Computed values

* Au5Ag2Al (Pbam), (100) surface, 11.2 Å film: PET-OMAD-S (machine-learned potential) specific surface energy 1.15 J m⁻²
* aluminium diboride (AlB₂) (P6/mmm), (10-11) facet, 10.2 Å film: r2SCAN specific surface energy 1.53 J m⁻²
* AlCr (Imma), (110) facet, 8.6 Å film: r2SCAN (remark: doubtful: it includes the strain energy of another functional's geometry) specific surface energy 1.72 J m⁻²
* Ni₅Mn (Cmmm), (010) facet, 20.9 Å film: r2SCAN specific surface energy 2.53 J m⁻²
* In₂GeS (I-42d), (110) facet, 6.3 Å film: PET-OMAD-S (machine-learned potential) specific surface energy 0.49 J m⁻²
* Ni₂PdSc₃ (P4/mmm), (110) facet, 9.0 Å film: PET-OMat-S (machine-learned potential) specific surface energy 1.12 J m⁻²
* Cd5S3Se2 (Cm), (010) surface, 4.2 Å film: PET-MAD-S 1.6+D3(BJ) (machine-learned potential) specific surface energy 0.46 J m⁻²
* In₇Pd₂Sc (I4/mmm), (100) facet, 9.0 Å film: r2SCAN specific surface energy 0.87 J m⁻²